Computed values

Q: What does WC give for HfPb₅BaO₈ [Immm, no. 71] (remark: doubtful: it includes the strain energy of another functional's geometry)?
A: The Ba₆HfO₈–Pb₆HfO₈ mixing energy (Fm3̄m endmembers as reference) is -10.21 meV per atom.